{"formula": "elemental silver", "sg": "#225", "case": "glide on (111) with slip vector 1/6[11-2], twinning slip on the layer neighbouring an intrinsic stacking fault", "xc": "RPBE on r²SCAN geometries", "remark": "not checked against measurements", "unstable stacking fault energy γ_usf relative to the perfect crystal, relaxed only along the fault normal [mJ/m²]": 90.0, "generalized stacking fault energy (GSFE) at the end of the slip path, referenced to the perfect crystal, relaxed only normal to the fault plane [mJ/m²]": 14.7}
{"formula": "ZrN", "sg": "Fm-3m", "case": "slip by 1/2[1-10] on (110), under 3% tensile strain along the plane's normal, counting the work against that constant stress", "xc": "PBEsol on r²SCAN geometries", "remark": "not checked against measurements", "unstable SFE with out-of-plane relaxation only [mJ/m²]": 1044}
{"formula": "zirconium monocarbide", "sg": "#225", "case": "glide on (110) with slip vector 1/2[1-10]", "xc": "LDA on r²SCAN geometries", "remark": "not checked against measurements", "unstable SFE with out-of-plane relaxation only [mJ/m²]": 2409}
{"formula": "zinc telluride", "sg": "#216", "case": "glide on (111) with slip vector 1/2[1-10], shuffle set, 2% biaxial compressive strain in the slip plane", "xc": "LDA on r²SCAN geometries", "remark": "not checked against measurements", "unstable SFE with out-of-plane relaxation only [mJ/m²]": 735}
{"formula": "cadmium telluride", "sg": "#216", "case": "glide on (111) with slip vector 1/2[1-10], shuffle set, free-hole concentration of 10×10²⁰ cm⁻³", "xc": "LDA on r²SCAN geometries", "remark": "not checked against measurements", "unstable SFE with out-of-plane relaxation only [mJ/m²]": 461}
{"formula": "indium(III) arsenide", "sg": "#216", "case": "glide on (111) with slip vector 1/2[1-10], shuffle-type slip, interplanar direction extended by 3%, energy counted with the work against the fixed normal stress", "xc": "LDA on r²SCAN geometries", "remark": "not checked against measurements", "unstable SFE with out-of-plane relaxation only [mJ/m²]": 797}
{"formula": "cadmium selenide", "sg": "#186", "case": "glide on (10-10) with slip vector 1/3[-12-10], slip between atomic layers separated by 2.51 Å", "xc": "r²SCAN", "remark": "not checked against measurements", "unstable SFE with out-of-plane relaxation only [mJ/m²]": 507, "normalized displacement at the GSFE curve maximum, with atoms relaxed only normal to the fault plane": 0.5, "ideal shear strength (atoms relaxed only normal to the slip plane) [GPa]": 3.95}
{"formula": "nickel disilicide", "sg": "#225", "case": "glide on (111) with slip vector 1/2[1-10], glide-plane interlayer distance 1.56 Å, stretched 3% perpendicular to the slip plane, enthalpy at that constant normal stress", "xc": "RPBE on r²SCAN geometries", "remark": "not checked against measurements; the true top may lie between two points", "unstable stacking fault energy γ_usf with in-plane relaxation also allowed [mJ/m²]": 376}
{"formula": "platinum monogermanide", "sg": "#62", "case": "slip along [001] on the (010) plane, glide-plane interlayer distance 1.86 Å, b the shortest and c the longest cell axis", "xc": "LDA on r²SCAN geometries", "remark": "not checked against measurements", "unstable SFE with out-of-plane relaxation only [mJ/m²]": 1512}
{"formula": "rhodium aluminide", "sg": "#221", "case": "glide on (110) with slip vector 1/2[1-11], 2% biaxial tensile strain in the plane", "xc": "r²SCAN", "remark": "not checked against measurements; the energy rises all the way to the end", "unstable SFE with out-of-plane relaxation only [mJ/m²]": 1439, "normalized displacement at the GSFE curve maximum, with atoms relaxed only normal to the fault plane": 1}
{"formula": "silicon", "sg": "#227", "case": "glide on (111) with slip vector 1/6[11-2], glide set, 3% compressive strain normal to the slip plane, including the work done against the constant normal stress", "xc": "r²SCAN", "remark": "not checked against measurements", "unstable SFE with out-of-plane relaxation only [mJ/m²]": 2063, "normalized displacement at the GSFE curve maximum, with atoms relaxed only normal to the fault plane": 0.5, "ideal shear strength (atoms relaxed only normal to the slip plane) [GPa]": 30.80, "generalized stacking fault energy (GSFE) at the end of the slip path, relaxed only normal to the fault plane [mJ/m²]": 86.5}
{"formula": "boron nitride", "sg": "#216", "case": "glide on (111) with slip vector 1/2[1-10], shuffle set, 2% biaxial compressive strain in the slip plane", "xc": "r²SCAN", "remark": "not checked against measurements", "unstable stacking fault energy γ_usf with in-plane relaxation also allowed [mJ/m²]": 7009, "fractional slip displacement at the energy maximum, with lateral as well as normal relaxation": 0.5}